Formula	Space group	Case	Theory	Average DOS within approximately ±0.2 eV of the Fermi level [states/eV per atom]
Sc₃PtNi₂	P4/mmm, tetragonal	(110) facet, 9.0 Å thick film	DFT (PBEsol)	0.593
Pt₃NiAl₅	P3m1, trigonal	-	HSE06 hybrid DFT	0.364